- 1T-ZrTe2 (space group P-3m1), Mg substituting for Zr, 1 in 9: SevenNet-l3i5 (machine-learned potential) (remark: doubtful: it includes the strain energy of another functional's geometry) energy of substitution 1.25 eV
- tetragonal Fe₄Al₃B₂ (space group P4/mmm), substitutional Pt on the Fe site (Pt(Fe)) (14-fold site), 1 in 16: BLYP (remark: doubtful: it includes the strain energy of another functional's geometry) energy of substitution -0.12 eV
- tetragonal Ti₂Pt₉Pd (space group P4/mmm), substitutional Cu on the Pt site (Cu(Pt)) (site 3 of 4), 1 in 18: DFT (r2SCAN) energy of substitution 0.42 eV
- hexagonal ZrTiCSe (space group P6₃mc), substitutional Si on the C site (Si(C)), 1 in 8: DFT (r2SCAN) energy of substitution 1.94 eV
- rock-salt indium arsenide, substitutional Au on the In site (Au(In)), 1 in 27: optPBE-vdW (remark: doubtful: it includes the strain energy of another functional's geometry) energy of substitution 0.60 eV
- tetragonal BeAg₂GeS₄ (space group I-4), substitutional In on the Ge site (In(Ge)), 1 in 4: hybrid DFT (HSE06) (remark: doubtful: it includes the strain energy of another functional's geometry) energy of substitution 0.84 eV
- orthorhombic Ba₂CuO₃ (space group Immm), substitutional F on the O site (F(O)) (next to 2 Cu), 1 in 15: hybrid DFT (HSE06) (remark: doubtful: it includes the strain energy of another functional's geometry) energy of substitution -2.50 eV
- tetragonal AgIn₃P₂Te₂ (space group P-4m2), substitutional Sb on the In site (Sb(In)) (next to 2 P and 2 Te), 1 in 12: r2SCAN+rVV10 energy of substitution 2.08 eV